{"formula": "orthorhombic FeS₂", "case": "temperature: 600, doping: 21", "xc": "r²SCAN", "n-type Fermi surface complexity factor N_v*K* (10²¹ cm⁻³, 600 K)": 10.4, "ratio of the maximum n-type power factor along the best axis to the worst-axis power factor at the same carrier concentration and 600 K": 1.4, "hole complexity factor at 600 K and p = 10²¹ cm⁻³": 4.6, "p-type power factor anisotropy at 600 K (best-axis peak over worst-axis value at the same doping)": 1.7}